We ran r2SCAN meta-GGA on Ca3RuS6 (R-3c) and found that its mean atomic volume is 22 A^3/atom.
When Fe3Sn4 (C2/m) is calculated with r2SCAN meta-GGA, the D(E) averaged from about 0.4 eV below to about 0.4 eV above EF is 0.477 states/eV per atom and the largest on-site spin moment is 2.680 μ_B.
We ran HSEsol+SOC on La4FeCuCo2Ge8 (Cm) (at 5 GPa) and found that its calculated band gap Eg is 0.0 eV.
When TiSnPtSe6 (P3m1) is calculated with rev-vdW-DF2, the D(E) averaged from about 0.2 eV below to about 0.2 eV above EF is 0.247 states/eV per atom.
We ran r2SCAN+rVV10 on HgSnS (Cmcm) (at 2 GPa) and found that its a-axis lattice constant is 3.761 angstrom, its b-axis lattice constant is 13.56 angstrom, its lattice parameter c is 5.816 angstrom, its mass per unit volume is 7.869 g cm⁻³, its avg. NN distance rNN is 2.695 angstrom and its shortest Hg–neighbor distance in the first coordination shell is 2.908 angstrom.
When MgZn5Se2Te4 (P3m1) (+1.2% biaxial strain in the (0001) plane) is calculated with DD-RSH-CAM, the calculated band gap Eg is 1.9 eV.
When Nb2RuCu3 (P6_3/mmc) is calculated with DFT-LDA, the D(E) averaged from about 0.4 eV below to about 0.4 eV above EF is 0.927 states/eV per atom.
When Se2I (C2/m) is calculated with PBEsol+D3, the mean atomic volume is 30 A^3/atom.
We ran DFT (PBEsol) on AsSbSeTe2 (C2) (external pressure of 2 GPa) and found that its mean atomic volume is 26 A^3/atom.
When HfGe2 (Cmcm) is calculated with r2SCAN meta-GGA, the formation energy from the elements is -0.5 eV atom⁻¹.
When Na2LiWO3F3 (R3) is calculated with revTPSS (remark: doubtful: it includes the strain energy of another functional's geometry), the formation energy from the elements is -2.4 eV atom⁻¹.
We ran DFT (PBEsol) on Mn3NbZn8 (P3m1) (external pressure of 15 GPa) and found that its magnetization M is 0.5 μB per atom.
We ran HSE06 hybrid DFT on SiGe (P-4m2) (+1.5% biaxial strain in the (100) plane) and found that its calculated direct band gap is 1.080 eV, its median energy of optical excitations is 4.516 eV, its strain energy is 5.612 meV/atom and its average in-plane stress (tensile positive) is 2.898 GPa.
When Au2GeSe3 (Cm) is calculated with PBEsol+D3(BJ), the D(E) averaged from about 0.4 eV below to about 0.4 eV above EF is 0.342 states/eV per atom.
We ran DFT (PBEsol) on CaLi2Ga (Fm-3m) and found that its polycrystalline shear wave velocity is 2.338 km/s, its elastic Debye temperature θD is 289.8 K, its c11 is 57.34 GPa, its c12 is 21.14 GPa, its c13 is 16.31 GPa and its c33 is 61.46 GPa.
We ran r2SCAN+D3(BJ)-ATM on MgLa4Ag2Zn (R-3m) (ε_[0001] = +1%, uniaxial) and found that its mean atomic volume is 28 A^3/atom.